N2 on Mo(110) precovered with 1.7 ethylbenzene molecules per nm², 1.75 nm² cell, PhEt: ethylbenzene by r2SCAN+rVV10//rev-vdW-DF2 (remark: the same calculation in rev-vdW-DF2 missed its lab check on clean surfaces; the search may have missed a lower arrangement of the layer; the clean surface's cell may differ in width) -> shift in adsorption energy vs. the clean surface (positive if weaker) -0.05 eV